| Compound | Symmetry | Functional | Result |
|---|---|---|---|
| monoclinic Y6ScZn2 | No. 12 | DFT (r2SCAN) | electrons per atom (filled shells, Y 4d) 2.2; band centre from the Fermi level (filled shells, Y 4d) -1.01 eV; electrons per atom (filled shells, Sc 3d) 1.8; band centre from the Fermi level (filled shells, Sc 3d) -1.00 eV; electrons per atom (filled shells, Zn 3d) 9.9; band centre from the Fermi level (filled shells, Zn 3d) -7.09 eV |
| orthorhombic HfNiB3 | No. 63 | DFT (r2SCAN) | electrons per atom (filled shells, Hf 5d) 3.1; band centre from the Fermi level (filled shells, Hf 5d) -4.41 eV; electrons per atom (filled shells, Ni 3d) 8.7; band centre from the Fermi level (filled shells, Ni 3d) -2.69 eV; electrons per atom (filled shells, B 2p) 2.6; band centre from the Fermi level (filled shells, B 2p) -5.11 eV |
| C2H7AgN6O | P21/c | r2SCAN+rVV10 | electrons per atom (filled shells, Ag 4d) 9.8; band centre from the valence band top (filled shells, Ag 4d) -2.58 eV; electrons per atom (filled shells, C 2p) 2.6; band centre from the valence band top (filled shells, C 2p) -6.19 eV; electrons per atom (filled shells, O 2p) 5.0; band centre from the valence band top (filled shells, O 2p) -4.39 eV |
| Cu4Si | Imma | DFT (r2SCAN) | electrons per atom (filled shells, Cu 3d) 9.8; band centre from the Fermi level (filled shells, Cu 3d) -3.49 eV; electrons per atom (filled shells, Si 3p) 3.5; band centre from the Fermi level (filled shells, Si 3p) -4.44 eV |
| NaAcNbN3 | C2/c | DFT (r2SCAN) | electrons per atom (filled shells, Ac 6d) 1.3; band centre from the valence band top (filled shells, Ac 6d) -2.37 eV; electrons per atom (filled shells, Ac 5f) 0.4; band centre from the valence band top (filled shells, Ac 5f) -1.81 eV; electrons per atom (filled shells, Nb 4d) 2.9; band centre from the valence band top (filled shells, Nb 4d) -3.28 eV |
| tetragonal CsKCa2Bi2 | No. 99 | r2SCAN+rVV10 | electrons per atom (filled shells, Cs 5p) 6.0; band centre from the valence band top (filled shells, Cs 5p) -8.90 eV; electrons per atom (filled shells, K 3p) 6.0; band centre from the valence band top (filled shells, K 3p) -14.74 eV; electrons per atom (filled shells, Bi 6s) 1.8; band centre from the valence band top (filled shells, Bi 6s) -9.19 eV |
| monoclinic K6H2I3Br | No. 12 | r2SCAN+rVV10 | electrons per atom (filled shells, Br 4p) 5.8; band centre from the valence band top (filled shells, Br 4p) -2.18 eV |
| monoclinic Zn2NiTeO6 | No. 15 | r2SCAN+U | electrons per atom (filled shells, Te 5p) 1.2; band centre from the valence band top (filled shells, Te 5p) -6.24 eV; electrons per atom (filled shells, O 2p) 5.2; band centre from the valence band top (filled shells, O 2p) -3.38 eV |